Calculated properties

## Al<sub>2</sub>Au (#140), +0.75% biaxial strain in the (110) plane
DFT (PBE) results
N(E) within ~0.2 eV of E<sub>F</sub>: 0.356 states/eV per atom

## AuCuSn<sub>2</sub> (#164), -3% uniaxial strain along [0001]
DFT (PBEsol) results
N(E) within ~0.2 eV of E<sub>F</sub>: 0.315 states/eV per atom
avg. Fermi velocity v<sub>F</sub>: 11.54 10⁵ m/s
uniaxial stress (+ tensile, − compressive): -5.126 GPa